According to HSE06 on r2SCAN geometries, the F-43m SiGe host with phosphorus incorporated at 3.7% of the silicon lattice positions (8.7×10²⁰ cm⁻³) (ordered alloy, neutral dopants in a periodic supercell, undoped r2SCAN lattice parameters, without SOC) (remark: not checked against measurements) has an EF − EC (rigid-band approximation, undoped host at the same electron concentration) of 0.269 eV and a DOS at the Fermi level in the rigid-band approximation (undoped host, same electron density) of 5.2e+21 per eV per cm³. At the HSE06 on r2SCAN geometries level, SiGe (F-43m) with Bi on 1.56% of the Si sites (3.7×10²⁰ cm⁻³) (ordered alloy, periodic array of neutral dopants, at the undoped r2SCAN lattice, no spin-orbit coupling) (remark: not checked against measurements) shows a Fermi level position above the CBM of 0.137 eV.